First-principles data

HISS predicts that an O vacancy with added N near the interface of amorphous Hf0.5Zr0.5O2 on amorphous SiO2 (1.2 Å into the amorphous Hf0.5Zr0.5O2 from interface 1) (remark: one site in one model; the passivant doesn't stay bonded at the defect; the defect moves or rebonds away from this site; includes a wider rearrangement of the stack; an unsure charge correction; the same calculation in HSE06 missed its lab check) has a +5/+4 CTL referenced to the VBM of amorphous Hf$_{0.5}$Zr$_{0.5}$O$_{2}$ of 1.96 eV.